| compound | system | functional | remark | Bader charge of the reacting Si atom at the transition state [e] | Bader charge of the reacting O atom at the transition state [e] | Bader charge of the reacting C atom at the transition state [e] | Bader charge of the reacting F atom at the transition state [e] |
|---|---|---|---|---|---|---|---|
| a-SiO2 (4.1 F/nm²) | etch step (*O)2SiF2 + CF4(g) → (*O)SiF3 + *OCF3 (CF4 breaking the Si-O back bond; once the site has reacted with 1 HF), at the Si that starts bonded to F at 1.56, F at 1.57, O at 1.60 and O at 1.60 Å, whose 1.60 Å bond breaks, 1.45 nm² cell | r2SCAN+rVV10 | one patch of a glass that a learned potential made; one site of one small amorphous model; the surface is metastable, as it has a lower form; charges from the smooth valence density | 3.29 | -1.56 | 2.62 | -0.81 |